Crystal  Symmetry  Method  Energy of formation [eV/atom]
Mo3S4Se2  P3m1  r2SCAN+D3(BJ)  -0.93